Calculated properties

[r2SCAN] tetragonal V2CrMn [P4/mmm, No. 123]: Curie temperature = 1990 K, mean field temperature = 2830 K, Curie Weiss temperature = -6300 K, magnon bandwidth = 891 meV, spin wave stiffness = 7510 meV Å², exchange stiffness = 39 pJ/m
[r2SCAN] tetragonal ScNi2Si3 [I4/mmm, No. 139]: Curie temperature = 101 K
[r2SCAN] orthorhombic Ta6CrRu5 [Cmmm, No. 65]: Curie temperature = 51 K, mean field temperature = 68 K, Curie Weiss temperature = 67 K, spin wave stiffness = 544 meV Å², exchange stiffness = 1.3 pJ/m
[r2SCAN] trigonal BiZrIrO6 [P-31c, No. 163]: Curie temperature = 204 K, spin wave stiffness = 296 meV Å², exchange stiffness = 1.9 pJ/m
[r2SCAN+U] hexagonal Eu4OBr6 [P63mc, No. 186]: Curie temperature = 7.0 K, mean field temperature = 14 K, Curie Weiss temperature = 13 K, magnon bandwidth = 1.7 meV, spin wave stiffness = 1.8 meV Å², exchange stiffness = 0.07 pJ/m
[r2SCAN] Ruddlesden-Popper Ca2LaMn2O7 [I4/mmm, No. 139]: Curie temperature = 253 K, mean field temperature = 405 K, Curie Weiss temperature = 405 K, magnon bandwidth = 96 meV, spin wave stiffness = 98 meV Å², exchange stiffness = 1.9 pJ/m [observed: Curie temperature = 231 K (layered perovskite, approximate)]
[r2SCAN] tetragonal Ta4FeNi [P4/mcc, No. 124]: Curie temperature = 376 K, spin wave stiffness = 1480 meV Å², exchange stiffness = 5.0 pJ/m
[r2SCAN] Sc6AlSn2 [P-62m]: Curie temperature = 545 K, spin wave stiffness = 737 meV Å², exchange stiffness = 7.0 pJ/m